First-principles data

[RPBE//rev-vdW-DF2] CH3CH2OH(ads) → CH3CH2O(ads) + H(ads) on Mo(110) at a CH2CHCH2 precoverage of 2.7 nm⁻², lateral cell area: 1.12 nm²: Ea,rev (from separately adsorbed products) = 1.64 eV, coverage-induced shift of the transition-state energy from its clean-surface value, both relative to the gas phase = 0.38 eV